SevenNet-0 (machine-learned potential) gives Mg4Zn3NiO8 in P3m1 (remark: doubtful: the cell and its end members may not have kept one structure) an energy of mixing from MgZnO2 and MgNiO2 in the P3m1 structure of 16.77 meV/atom.